PET-MAD-S 1.6 (machine-learned potential) predicts that RuIrSi4 (space group R-3m) (remark: doubtful: it relaxed to a cell whose proportions differ from the given one's by over 8%) has a volume of 15.2 Å³/atom.